Calculations on the product complex (PC) for InCl2F + HCl → InCl3 + HF (protolysis, gas phase) (calculated as a singlet) with ωB97X-D3(BJ) yield a r(In–F) of the scissile bond of 2.39 Å, an In-F MBO (bond broken on reaction) of 0.21, a r(H–Cl) of the scissile bond of 2.38 Å, a H-Cl MBO (bond broken on reaction) of 0.07, an indium–chlorine distance for the bond that the reaction forms of 2.33 Å and a Mayer bond order of the In–Cl bond formed in the reaction of 0.92.

With ωB97X-D3(BJ), we obtain for the complex formed between InF3 and GeH3 prior to the gas-phase abstraction yielding InF2 and GeH3F (doublet spin state) a r(In–F) of the scissile bond of 1.95 Å, an In-F MBO (bond broken on reaction) of 0.83, a germanium–fluorine distance for the bond that the reaction forms of 3.56 Å and a Mayer bond order of the Ge–F bond formed in the reaction of 0.03.

Calculations on the transition state of the gas-phase ligand exchange InF3 + SiCl4 → InClF2 + SiCl3F (singlet path) with ωB97X-D3(BJ) yield an In···F separation in the bond undergoing cleavage of 2.00 Å, a breaking-bond In-F MBO of 0.58, a Si···Cl separation in the bond undergoing cleavage of 2.15 Å, a breaking-bond Si-Cl MBO of 0.91, an interatomic distance R(In-Cl) of the incipient bond of 2.54 Å and an In–Cl Mayer bond order (forming bond) of 0.40.